DFT results

Formula; Space group; System; Functional; Remark; Surface energy [J m⁻²]
Ga4As3N; No. 215; (110) surface plane; DFT-r2SCAN; -; 0.53
TlI2; No. 14; (010) surface plane; r2SCAN+rVV10; perhaps lowered by a distortion; 0.18
InAl2BiSb2; P3m1; (11-20) surface; r2SCAN+rVV10; -; 0.61
CuZn2Au3Si2Te8; P2; (111) surface; DFT-r2SCAN; -; 0.18
BaSn2Sb2; No. 166; (01-18) surface plane; DFT-r2SCAN; -; 0.33
Ag3Cu8AuO6; C2/m; (10-1) surface; r2SCAN+U; may be polar; 0.65
LiY2Mg2AlB12; No. 26; (102) surface plane; DFT-r2SCAN; -; 2.06
silver metasilicate (Ag2SiO3); No. 36; (110) surface plane; DFT-r2SCAN; -; 0.61
TaNb6Al; No. 25; (100) surface plane; DFT-r2SCAN; -; 2.39
LiAlP2S6; No. 163; (11-20) surface plane; r2SCAN+rVV10; -; 0.48
germanium monotelluride (GeTe); No. 36; (010) surface plane; r2SCAN+D4; -; 0.11
AgZn2InTe4; No. 121; (001) surface plane; r2SCAN+rVV10; -; 0.47
Ta2W2B; No. 63; (151) surface plane; DFT-r2SCAN; -; 3.56
HfTiTaNb3O8N4; P21; (31-1) surface; DFT-r2SCAN; -; 1.29
SiO(SeO3); No. 62; (011) surface plane; r2SCAN+rVV10; perhaps lowered by a distortion; 0.52
Lu2O2(SO4); C2/c; (20-1) surface; DFT-r2SCAN; -; 0.82
LiCaMgAlS4; No. 7; (230) surface plane; DFT-r2SCAN; perhaps lowered by a distortion; 0.59
Ba2SnSbO6; I4/mmm; (110) surface; r2SCAN+rVV10; -; 1.01
Ag4Cl; No. 63; (010) surface plane; r2SCAN+rVV10; -; 0.17
CdIn4Al2As4Se4; No. 119; (001) surface plane; r2SCAN+rVV10; may be polar; 0.75
SrNi2Si; No. 166; (10-17) surface plane, no spin; DFT-r2SCAN; -; 1.26
ScZr2N3; No. 164; (10-13) surface plane; DFT-PBEsol; -; 2.01
Sn7Sb2Te2; No. 166; (01-18) surface plane; DFT-PBEsol; perhaps lowered by a distortion; 0.38
Cu5Ga3Al2Se9S; No. 5; (103) surface plane; DFT-r2SCAN; -; 0.46